First-principles data

We ran optB88-vdW on a film, in (010) orientation, of Nb5Ni (t_film ≈ 13 Å, surface ∥ parent {110}_cubic) and found that its density of states within about 0.2 eV of the Fermi level is 1.164 states/eV per atom.
When Sb_Se (site 3 of 7) in trigonal ordered TaWS0.5Se3.5 (P3m1, no. 156) (1-in-21 replacement) is calculated with r2SCAN, the density of states within about 0.4 eV of the Fermi level is 0.482 states/eV per atom.
We ran LDA on an ultrathin sheet of monoclinic CdZn2Se3 (P21/m, no. 11) (number of layers: 2) and found that its ionization potential is 6.11 eV.
When neutral V_Ir (next to 8 Ir and 4 Rh) in tetragonal Ir3Rh (P4/mmm, no. 123) (supercell of 32 atoms, under iridium-rich conditions) is calculated with r²SCAN+SOC, the defect formation energy is 1.58 eV.